First-principles data

| formula | system | functional | remark | BE(Cu 2p3/2) relative to the Fermi edge with single-line experimental calibration [eV] | Cu 2p3/2 CLS relative to the substrate component [eV] |
|---|---|---|---|---|---|
| bare Cu(100) surface | surface Cu atom (bonded to 8 Cu, and to Cl of the adsorbate; 0.1 Å above the adsorbate-free surface's top heavy atom) beside intact adsorbed MoO2Cl2, surface concentration Γ = 0.99 nm⁻² | RPBE ΔSCF on r²SCAN+rVV10 geometries | its lab check passed, but had no case like this; at best metastable, as a reacted form is lower | 932.49 | -0.32 |